formula & system & method & remark & energy of segregation from the sixth to the second atomic layer at a fourfold site, negative when favourable [eV] \\
\hline
clean cation-polar (A) InP(111)-2×2 surface & neutral C atom on P's site, 1.80 nm² supercell & r²SCAN+rVV10 & this method missed its lab check; a carrier lies partly on the slab's underside; its electronic state is in doubt & 0.14 \\